optB88-vdW//rev-vdW-DF2 run on dissociation of adsorbed SiH4 into adsorbed SiH3 and H on Mo(110) (remark: the same calculation in rev-vdW-DF2 missed its lab check; it probably has a faster way to split; no saddle was found on the path) finished: energy of the highest point on the proposed path relative to the adsorbed reactant = 0.00 eV, highest energy on the proposed pathway, relative to the vapour-phase reactant = -2.26 eV